First-principles data

SevenNet-l3i5 (machine-learned potential) predicts that the Ag(Si) defect in Co3 Si1 (space group #194) (1 out of 6) has an energy of substitution of 3.28 eV. MACE-MPA-0 (machine-learned potential) gives MnAl2O4 spinel (remark: not the ground state) an average volume per atom of 10.2 Å³/atom. PET-OMat-S (machine-learned potential) gives Fe1 Mo1 Ni1 Rh1 (space group #119) an incompressibility of 206 GPa. DFT-PBEsol gives Ba1 O12 Ru2 Sr1 Te2 (space group #5) a G_VRH of 39.97 GPa, a polycrystalline Young's modulus (Hill) of 105.4 GPa, a frequency of the highest optical mode at Γ in the computed cell of 663.8 cm⁻¹, a largest on-site spin moment of 1.214 Bohr magnetons, an excess enthalpy over a mechanical mixture of P312 SrRuTeO6 and P312 BaRuTeO6 of 6.752 meV/atom and a Voigt-Reuss-Hill Poisson ratio ν_VRH of 0.318. DFT-r2SCAN gives the Vac(Y)^{×} defect (site 2 of 2) in N7 Sc4 Y3 (space group #71) (28 atoms/cell) a mean radial shift ⟨Δr⟩ of the defect's first neighbours (negative if inward) of 0.108 Å and a maximum change in position of a host atom of 0.180 Å. PET-MAD-S 1.6 (machine-learned potential) gives Ag1 F1 Ra1 S1 (space group #129) (remark: without LO-TO splitting) a highest optical phonon frequency at Γ of 270 cm⁻¹. HSE12s predicts that Al10 Co1 Ni3 Ti2 (space group #38) has a density of states within about 0.4 eV of the Fermi energy of 0.233 states/eV per atom and an excess enthalpy over a mechanical mixture of I4/mmm TiNi2Al5 and I4/mmm TiCo2Al5 of 7.615 meV/atom. WC gives the Vac(Pd)^{×} defect in Al4 Ga2 Pd1 Y1 (space group #123) (32-atom host supercell, chemical potentials taken from the elemental phases) (remark: doubtful: it includes the strain energy of another functional's geometry) a formation energy of 2.97 eV. HISS gives Ag3Al5 (space group P3m1) a density of states within about 0.4 eV of the Fermi energy of 0.279 states/eV per atom. DFT-r2SCAN gives the Cl(Br) defect in Br1 Co1 O2 Sr1 (space group #63) (1 out of 6) (remark: doubtful: the cells may be in different spin or electronic states, so their differences needn't come from the stated change) a density of states within about 0.4 eV of the Fermi energy of 0.033 states/eV per atom, a spin polarisation near the Fermi level of -96.65 % and a largest on-site spin moment of 1.754 Bohr magnetons. DFT-PBEsol gives a (100)-cut slab of Ge1 Hf1 Te1 (thickness ~10 Å, Pb replacing the outermost Ge atoms) a mean nearest-neighbour distance of 2.858 Å, a thickness between the outermost atoms of 8.553 Å and a nearest-neighbor distance between a substituted site and the rest of the film of 3.008 Å. optB86b-vdW+SOC predicts that Np2Se5 (space group P42/nmc) (remark: doubtful: the k-mesh, or the interpolation on it, may be too coarse) has a largest on-site spin moment of 2.969 Bohr magnetons.